First-principles data

- wurtzite AlN (space group P63mc, hexagonal), Hf–Zr complex (Hf(Al)–Zr(Al)), charge 0, spin 1, about Cs symmetry, nucleus: N with 2 Al at 1.82 Å, 1 Hf at 2.10 Å and 1 Zr at 2.11 Å, 2.11 Å from the atom with the most spin: HSE (remark: the ground state is unsure) ¹⁴N isotropic hyperfine coupling constant -2.01 MHz, ¹⁴N anisotropic hyperfine constant b (A∥ = a + 2b) -1.14 MHz, ¹⁴N quadrupole coupling constant e²qQ/h -0.64 MHz, nuclear quadrupole coupling asymmetry η 0.58, spin density integrated over the atom's Voronoi cell 0.118 electrons, s-orbital spin population in the atom's PAW sphere -0.001 electrons